crystal & space group & system & functional & remark & result \\
\hline
La$_2$ScAlO$_6$ & P4/mmm, no. 123 & under 5 GPa & HSE03 & - & calculated smallest direct gap 4.107 eV \\
VW$_2$MoS$_8$ & P3m1, no. 156 & under 1 GPa & PBE+D3(BJ) & - & calculated band gap E$_g$ 0.00 eV \\
Ga$_2$O$_3$ (gallium(III) oxide) & R$\bar{3}$, no. 148 & -1.2% uniaxial strain parallel to [0001] & DFT-PBEsol & - & average strain perpendicular to the loading direction 0.204 % \\
W2CoNi & P4/mmm & - & DFT-PBE & not the ground state & total magnetic moment per atom 0.15 μB per atom \\
calcite-type vanadium borate & - & - & DFT-PBE & - & density of states within about 0.2 eV of the Fermi energy 0.431 states/eV per atom; spin polarisation in the vicinity of the Fermi level 100 %; maximum spin magnetic moment on a single atom 1.596 μ_B \\
Li$_2$RhGa & F$\bar{4}$3m, no. 216 & under biaxial strain of +1.5% in the (001) plane & DFT-PBEsol & - & mass density 5.918 g/cm³; ⟨d$_{NN}$⟩ 2.572 Å; minimum first-shell distance around Li 2.572 Å; maximum first-shell bond length around lithium 2.572 Å; strain along the (001) plane normal -1.783 % \\
Ga8P7As & Cm & - & PBE+D3 & - & calculated band gap E$_g$ 0.76 eV \\
GaBP$_2$ & P3m1, no. 156 & - & PET-OMAD-S (machine-learned potential) & - & C$_{44}$ 54.21 GPa; Poisson's ratio (Hill) 0.250; Vickers hardness (empirical model) 9.924 GPa; speed of sound (longitudinal, polycrystalline) 7.186 km/s; shear sound speed (polycrystalline) 4.151 km/s; Debye temperature (elastic) 550.2 K \\